When the decomposition of surface-bound C2H5 to surface-bound CH3CH and hydrogen adatom on Ru(0001) is calculated with rev-vdW-DF2, the breaking C-H bond distance at the TS is 1.54 Å, the TS imaginary mode frequency with a frozen slab (absolute value) is 762 1/cm, the net atomic Bader charges summed over the adsorbate in the transition state is -0.33 e and the zero-point energy correction to the forward activation energy is -0.13 eV.
We ran rev-vdW-DF2 on the reaction Mo(PhEt)2* → Mo(cyclo[C(CHCH3)CHCHCHCHCH])(PhEt)* + H* on Mo(110) precovered with 9.1 O per nm² (1.75 nm² cell, PhEt: ethylbenzene) and found that its breaking C-H bond distance at the TS is 1.52 Å, its TS imaginary mode frequency with a frozen slab (absolute value) is 847 1/cm, its net atomic Bader charges summed over the adsorbate in the transition state is -0.36 e and its zero-point energy correction to the forward activation energy is -0.27 eV.
We ran rev-vdW-DF2 on the reaction CH2C(C)OH* → CHC(C)OH* + H* on Rh(211) and found that its breaking C-H bond distance at the TS is 1.56 Å, its TS imaginary mode frequency with a frozen slab (absolute value) is 822 1/cm, its net atomic Bader charges summed over the adsorbate in the transition state is -0.39 e and its zero-point energy correction to the forward activation energy is -0.13 eV.
When the reaction CH3N(CH3)CH2CHN(CH3)CH3* + O* → CH3N(CH3)CH2CN(CH3)CH3* + OH* on Ni(111) is calculated with rev-vdW-DF2, the breaking C-H bond distance at the TS is 1.51 Å, the H–O distance in the transition state, forming bond is 1.28 Å, the TS imaginary mode frequency with a frozen slab (absolute value) is 1586 1/cm, the net atomic Bader charges summed over the adsorbate in the transition state is -0.93 e and the zero-point energy correction to the forward activation energy is -0.17 eV.